Computed values

a rock salt AsLa(111) slab (top layer half a layer of La, then As) was studied in r2SCAN+rVV10, where its perpendicular relaxation of the outermost lanthanum atoms away from the slab's central plane equals -0.36 Å.
a La<sub>2</sub>O<sub>4</sub>SeSi(010) slab (Pbcm, No. 57) (top layer La, then 2 O) was studied in DFT (r2SCAN), where its perpendicular relaxation of the outermost lanthanum atoms away from the slab's central plane equals -0.32 Å.
Within DFT (r2SCAN), an ilmenite-type O<sub>3</sub>SiZn(11-23) slab (R-3, No. 148) (top layer Zn, then 2 O) is found to have a perpendicular relaxation of the outermost zinc atoms away from the slab's central plane of -0.71 Å.
Within DFT (r2SCAN), the (010) surface of Li3TaO4 (Pmn21) (ending in 2 Li over 2 O) is found to have a perpendicular relaxation of the outermost lithium atoms away from the slab's central plane of -0.15 Å.